DFT results

At the PBE level, cubic BaSrZr2O6 (#225) shows an E_form of -3.28 eV atom⁻¹.
At the PBE level, InAlO3 (Pm-3m) shows an E_form of -1.84 eV atom⁻¹.
At the LDA level, trigonal MgHg2SeTe2 (#156) shows an E_form of -0.42 eV atom⁻¹.
According to rev-vdW-DF2, orthorhombic MnTiS2Br2 (#25) has an E_form of -1.16 eV atom⁻¹.
At the PBEsol level, monoclinic Ge11Si3 (#8) shows an E_form of 0.01 eV atom⁻¹.
According to vdW-DF, orthorhombic CrTaSe4 (#65) (remark: doubtful: it includes the strain energy of another functional's geometry) has an E_form of -0.49 eV atom⁻¹.
According to PET-MAD-S 1.6 (machine-learned potential), orthorhombic Ti4Si3C (#69) has an E_form of -0.13 eV atom⁻¹.
According to optB86b-vdW, orthorhombic NaThCuS3 (#63) (remark: doubtful: it includes the strain energy of another functional's geometry) has an E_form of -1.52 eV atom⁻¹.
According to rSCAN, TaBSi2 (P3m1) has an E_form of 0.10 eV atom⁻¹.
At the SevenNet-0 (machine-learned potential) level, trigonal In3PSb2 (#156) shows an E_form of -0.11 eV atom⁻¹.
According to LDA, rhombohedral CuZnSe2 (#160) (remark: doubtful: it includes the strain energy of another functional's geometry) has an E_form of -0.34 eV atom⁻¹.
At the RPBE level, orthorhombic Mn3Ni2AgP3 (#38) (remark: doubtful: it includes the strain energy of another functional's geometry) shows an E_form of -0.22 eV atom⁻¹.